Computed values

dissociative electron capture by gaseous SnHI2 to give SnI2⁻ and atomic hydrogen
functional: r²SCAN-D4//ωB97X-D3(BJ)
remark: not checked against measurements
thermodynamic energy threshold E_thr at 0 K: -0.66 eV

adsorbate-free monoclinic HfO2(001) surface, ordered monolayer of the alcohol C18H38O (R-OH → RO* + H*, R = octadecyl, H* on a surface anion), 3.79 molecules per square nanometre, with 1 in the computational cell
functional: rev-vdW-DF2
remark: this kind of calculation missed its lab check; such tilts were far too large
θ_tilt of the chains (vs surface normal): 49 °

H_i defect in amorphous Ga-Zn oxide, cation ratio Ga:Zn = 1:5, averaged over samples
functional: DD-PBE0 + transition-state theory with r²SCAN prefactors
remark: a learned potential made the glass; the activation energy is too high, to judge by measurements
base-10 logarithm of the defect diffusivity in cm²/s at 100 °C in the +1 charge state: -18.3
base-10 logarithm of the defect diffusivity in cm²/s at 200 °C in the +1 charge state: -14.6
base-10 logarithm of the defect diffusivity in cm²/s at 300 °C in the +1 charge state: -12.3
base-10 logarithm of the defect diffusivity in cm²/s at 400 °C in the +1 charge state: -10.6

Si(100)-2×1 with the dangling bond of every dimer atom saturated by one F, etch step (*Ge)2(*SiF)SiF + HF(g) → (*Ge)(*SiF)SiF2 + *GeH (HF breaking the Si-Ge back bond; Ge in place of two of the site's Si neighbours), A_cell = 1.18 nm²
functional: RPBE//r²SCAN+rVV10
remark: r2SCAN+rVV10 missed its lab check on barriers
activation energy E_a with respect to the adsorbed reactant state: 1.44 eV
E(TS) − E(separated reactants): 1.44 eV
reverse barrier: 1.60 eV